Simulation summary

(111) face of bare iridium, ordered monolayer of the alcohol C18H38O (R-OH → RO* + ½ H2, R = octadecyl), 1-molecule cell, 5.24 molecules/nm²
functional: rev-vdW-DF2
remark: not checked against measurements; a thicker slab probably binds a little more strongly
monolayer formation energy per molecule from the uncoated substrate and the vapor (negative values favorable): -1.36 eV
area-normalized reaction energy with respect to the uncoated substrate and the vapor (negative values favorable): -7.1 eV/nm²

aqueous-phase oxidation of the Ge-Ge bond of GeH(OH)2-GeH3 (Ge cluster model) by H2O2 + F⁻, multi-step oxidation pathway, 3 extra explicit waters, 1 mol L⁻¹ pre-associated etchant
functional: ωB97M-V/SMD//B3LYP-D4
remark: this method missed its lab check; ωB97M-V's barriers for Ge and SiGe are far above those from measured etch rates
Gibbs free energy barrier at 25 °C (largest rise from the reactants or any preceding minimum): 128.4 kJ mol⁻¹
log10 of the per-bond transition state theory rate in s⁻¹ at 25 °C with 1 M preformed etchant complex: -9.7

vitreous HfSiO4, reaction Si-O + HBr → Si-Br + H-O of one molecule with one Si-O bond, single site chosen for a low-energy TS and product: bond length 1.6 Å, Si under attack bound to 4 O, departing O bound to 2 Si with a bond angle of 130°
functional: PBE0-D3(BJ) on r2SCAN+rVV10 geometries
remark: the same calculation in r2SCAN+rVV10 missed its lab check on reaction energies; a learned potential made the glass; the search is unsure in glasses with a metal; the attacked bond doesn't fully break
reaction energy ΔE referenced to the isolated molecule and the bare glass, negative if favorable: -0.59 eV

Si0.5Ge0.5(100)-(2×1), with one H on each dimer atom, band of the N-C stretch of CH2 bonded to C and N (mixed with the N-C stretch of CH3 bonded to N; the higher in wavenumber of 2 such; 3 modes per cell) at the reacting site after the step Si-H* + Hf(NEtMe)4 → Si-Hf(NEtMe)3* + HNEtMe, 1.2 nm² cell
functional: r2SCAN+rVV10
remark: not checked against measurements; one random arrangement of the alloy; the product may have lower forms
surface-normal component of the infrared intensity per cell: 22 km/mol

Mo2C (dimolybdenum carbide) in Pbcn, ζ-Fe2N-type, axis choice a < c < b, pulled along [100] under uniaxial-stress conditions
functional: DFT (r2SCAN)
shortest Mo–C bond length at peak stress among bonds present in the unstrained crystal: 2.11 Å
maximum Mo–C bond length at peak stress (bonds as defined in the unstrained crystal): 2.16 Å

TiC (titanium monocarbide) in Fm-3m, interstitial N, N on the C site with the host atom pushed off it, p(N2) = 1 bar, assuming no compound formation
functional: PBEsol on rescaled r2SCAN geometries
remark: not checked against measurements; the lowest interstitial has a host atom off its site, which may take a high barrier to reach; in the undisturbed crystal it would dissolve less, bind to vacancies much more strongly and perhaps move faster
log10 of the nitrogen solubility (atoms per host atom) at 100 °C: -12.8
log10 of the nitrogen solubility (atoms per host atom) at 400 °C: -8.6
log10 of the nitrogen solubility (atoms per host atom) at 800 °C: -6.6

dissociation of adsorbed SiH3CH3 into adsorbed SiH2CH3 and H on the F-covered, Si-terminated Mo3Si(110) surface (17.7 F nm⁻²), 1.35 nm² surface supercell
functional: r2SCAN+rVV10//rev-vdW-DF2
remark: the same calculation in rev-vdW-DF2 missed its lab check on clean surfaces' barriers; the surface itself rearranges; the layer rearranges into a higher form than its reference, and a lower one may exist; it binds differently on the clean surface
TS energy shift, covered minus clean surface, gas-referenced: 4.02 eV

TiAl3 in I4/mmm, interstitial Ar, most stable site, Ar takes a site of Al and pushes that atom out, Ar next to 4 Ti and 8 Al, host Al displaced off the lattice sites, Ar taken from Ar gas
functional: DFT (r2SCAN)
remark: not checked against measurements; the lowest interstitial has a host atom off its site, which may take a high barrier to reach; in the undisturbed crystal it would dissolve less, bind to vacancies much more strongly and perhaps move faster
solution energy without ZPE correction: 8.40 eV
E_sol (with ZPE): 8.43 eV

OsAl in Pm-3m, He bound to the Al vacancy, He in a 7Al+7Os shell, one Os atom on an Al site, vacancy-formation cost included, He gas and elemental Al as reservoirs
functional: RPBE on rescaled r2SCAN geometries
remark: not checked against measurements
solution energy without ZPE correction: 4.64 eV
solution energy including r2SCAN zero-point energy: 4.73 eV

cubic diamond (carbon), substitutional N dopant neighboring a substitutional N dopant, charge +1, spin 1/2, about D3d symmetry, nucleus: C with 4 C at 1.53 to 1.54 Å, 2.37 Å from the atom with the most spin, mean of 6 alike
functional: r2SCAN on HSE06 geometries
remark: in a test radical the isotropic part was over 25% off the all-electron value
¹³C Fermi contact term a: 13.9 MHz
¹³C anisotropic hyperfine parameter b (A∥ = a + 2b): 2.31 MHz

Mo (molybdenum) in Im-3m, cleavage along a (100) plane decorated with H interstitials, 5.03 H atoms/nm² (1 per 2 primitive surface cells), charge-neutral supercell, cleaved between atomic layers 1.58 Å apart
functional: DFT (r2SCAN)
remark: not checked against measurements; r2SCAN probably overstates the clean faces' magnetism
change in unrelaxed cleavage energy per H atom with respect to the pristine crystal: -1.54 eV
maximum traction under rigid separation: 36.8 GPa
relative change in cohesive strength (peak traction) vs. the pure crystal: -14.2 %

clean (110) surface of GaAs, I atom (in H2ISi; bonded to Si) of reacted SiH2I2 (split into H2ISi (on As) and I (on Ga)), surface coverage 0.74 nm⁻²
functional: PBEsol ΔSCF on r2SCAN+rVV10 geometries
remark: its lab check passed, but had no case like this; other products may be lower
EB(I 3d5/2) (adsorbate-free surface E_vac = 0, calibrated to one experimental line): 625.41 eV